Computed values

| formula | symmetry | system | theory | remark | surface formation energy [J/m^2] |
|---|---|---|---|---|---|
| Ta2NbP (tantalum niobium phosphide) | #63 | (010) surface plane, 4.8 Å film | hybrid DFT (HSE06) | doubtful: it includes the strain energy of another functional's geometry | 2.79 |
| YAgS2 | P3m1 | (11-20) surface, 4.0 Å film | r2SCAN+D3(BJ)-ATM | - | 0.66 |
| K5AuP2 (potassium gold phosphide) | #166 | (11-20) surface plane, 5.6 Å film | PET-OMat-S (machine-learned potential) | - | 0.21 |
| Ru-Pt-Al compound RuPt2Al4 | #166 | (0001) surface plane, 13.7 Å film | DFT (r2SCAN) | - | 1.65 |